Calculated properties

hybrid DFT (HSE06) predicts that Zr2TiMo3N6 (P312) (remark: doubtful: the cell's symmetry or starting geometry may have kept it from a lower structure) has a density of states within about 0.4 eV of the Fermi level of 0.259 states/eV per atom.